Simulation summary

At the HSE06+D3 level, Xe (xenon) (#225) shows a mass density of 3.028 g/cc, a mean nearest-neighbor separation of 4.670 Å, a unit-cell edge length a of 6.604 Å and a Xe-site bond length averaged over the 12 nearest neighbours of 4.670 Å. Measurements on it find a = 6.24 Å (fcc). Measurements on Xe (fcc, Fm-3m) find a density of 3.78 g/cm³ (4 K).
According to PBEsol, MnFeHfGe2 (#119) has a mass density of 9.909 g/cc, a mean nearest-neighbor separation of 2.454 Å, a unit-cell edge length a of 3.732 Å, a c of 10.46 Å and a Ge-site bond length averaged over the 5 nearest neighbours of 2.353 Å.